Simulation summary

BaRuZn₂Ga (No. 123); DFT (r2SCAN); color coordinate L*: 66; CIELAB red-green coordinate a*: -2; b* (CIELAB color): 2; C*ab: 2
Y3GeS2 (Immm); DFT (r2SCAN); color coordinate L*: 62; CIELAB red-green coordinate a*: 0.00; b* (CIELAB color): 1; C*ab: 1
NiGeTe₄ (No. 10); r²SCAN+rVV10; color coordinate L*: 76; CIELAB red-green coordinate a*: 3; b* (CIELAB color): 4; C*ab: 5
copper(I) sulfide (No. 44); DFT (r2SCAN); color coordinate L*: 65; CIELAB red-green coordinate a*: -2; b* (CIELAB color): -6; C*ab: 6
ordered ScPtIn₀.₅Al₁.₅ (No. 8); DFT (r2SCAN); color coordinate L*: 78; CIELAB red-green coordinate a*: 1; b* (CIELAB color): 5; C*ab: 5
Cr₂CoNi₉ (No. 123); DFT (r2SCAN); color coordinate L*: 83; CIELAB red-green coordinate a*: 2; b* (CIELAB color): -2; C*ab: 3
Ga₃Ge (No. 139); DFT (r2SCAN); color coordinate L*: 95; CIELAB red-green coordinate a*: -1; b* (CIELAB color): -1; C*ab: 1
La₂Pd₃Zn₄Ga (No. 115); DFT (r2SCAN); color coordinate L*: 82; CIELAB red-green coordinate a*: 0.00; b* (CIELAB color): 6; C*ab: 6
V₃InSb₅ (No. 191); r²SCAN+rVV10; color coordinate L*: 74; CIELAB red-green coordinate a*: 4; b* (CIELAB color): -2; C*ab: 4
LaPd₆Sn (No. 123); DFT (r2SCAN); color coordinate L*: 79; CIELAB red-green coordinate a*: 2; b* (CIELAB color): 1; C*ab: 2
ZrAu₂Zn₃ (No. 191); DFT (r2SCAN); color coordinate L*: 76; CIELAB red-green coordinate a*: -1; b* (CIELAB color): 6; C*ab: 6
rock-salt europium telluride (No. 225); r²SCAN+rVV10; color coordinate L*: 53; CIELAB red-green coordinate a*: 2; b* (CIELAB color): -8; C*ab: 9
ordered MoTe₀.₅SeS₀.₅ (No. 156); r²SCAN+rVV10; color coordinate L*: 72; CIELAB red-green coordinate a*: -2; b* (CIELAB color): -2; C*ab: 3
Sc₂Pt₆B (No. 166); DFT (r2SCAN); color coordinate L*: 80; CIELAB red-green coordinate a*: 1; b* (CIELAB color): 0.00; C*ab: 1
MgRhAu2 (I4/mmm); DFT (r2SCAN); color coordinate L*: 79; CIELAB red-green coordinate a*: 3; b* (CIELAB color): 3; C*ab: 4
Ba2ScPt4Sn3 (P-4m2); DFT (r2SCAN); color coordinate L*: 72; CIELAB red-green coordinate a*: 4; b* (CIELAB color): -1; C*ab: 4
Y₃Ni₂Cu₄ (No. 12); DFT (r2SCAN); color coordinate L*: 80; CIELAB red-green coordinate a*: 0.00; b* (CIELAB color): -1; C*ab: 1
Hf2Se3 (C2/c); DFT (r2SCAN); color coordinate L*: 55; CIELAB red-green coordinate a*: 11; b* (CIELAB color): 1; C*ab: 11
Y₃Pd₃Cu₂ (No. 63); DFT (r2SCAN); color coordinate L*: 76; CIELAB red-green coordinate a*: 3; b* (CIELAB color): 4; C*ab: 5
Ni₈SbAs₂ (No. 12); DFT (r2SCAN); color coordinate L*: 78; CIELAB red-green coordinate a*: 0.00; b* (CIELAB color): 8; C*ab: 8
BaYMg₂ (No. 123); DFT (r2SCAN); color coordinate L*: 75; CIELAB red-green coordinate a*: 2; b* (CIELAB color): -7; C*ab: 7
BaNiPdGa (R3m); DFT (r2SCAN); color coordinate L*: 77; CIELAB red-green coordinate a*: 0.00; b* (CIELAB color): 1; C*ab: 1
Ta₄W₃Pd (No. 47); DFT (r2SCAN); color coordinate L*: 82; CIELAB red-green coordinate a*: 0.00; b* (CIELAB color): 7; C*ab: 7
Ca₃Ir₄Si₄ (No. 217); DFT (r2SCAN); color coordinate L*: 66; CIELAB red-green coordinate a*: 6; b* (CIELAB color): 0.00; C*ab: 6